DFT results

1. β-ZrF$_{4}$(100) decorated with a single ZrF$_{4}$ unit, ligand transfer F* + Zn(C2H5)2 → C2H5* + ZnF(C2H5), which hands C2H5 to the added Zr atom (originally bonded to 6 F), cell area 1.54 nm²: r2SCAN+rVV10 (remark: the product has a lower form) length of the C–Zr bond formed in the reaction, in the product geometry 2.25 Å